Computed values

Calculations on the recoil ejection of HfF from the surface of rearranged form of amorphous HfO2 with F, then modified (O replaced by 2 F: 3.3 per nm²) (simulated at 0 K in a 1.19 nm² cell, one trajectory: HfF (1 Hf-O and 5 Hf-F bonds to the surface, Hf 2.21 Å below the highest atom) kicked as a whole along the outward normal with 15.31 eV) with r²SCAN molecular dynamics (remark: may be off, as the trajectory didn't conserve energy well; a learned potential made the glass) yield an off-normal angle of the HfF5 trajectory as it gets clear of the surface of 7 °, a surface-parallel component of the HfF5 translational energy at escape of 0.09 eV, a kinetic part of the HfF5 rovibrational energy at escape of 0.76 eV, a slab kinetic energy as HfF5 clears the surface of 1.48 eV and a greatest atomic displacement in the substrate at the instant the recoiling HfF5 escapes of 1.05 Å.